crystal; symmetry; theory; range-separation parameter μ [Å⁻¹]
As1 Nb1 O5; No. 85; a fit to the RPA's screening (on r2SCAN's bands); 1.37